First-principles data

Formula  Space group  Case  Functional  Ionisation energy [eV]
hafnium silicate  Pmn2_1  (100) face, film thickness 8.9 Å  DFT-PBEsol  5.73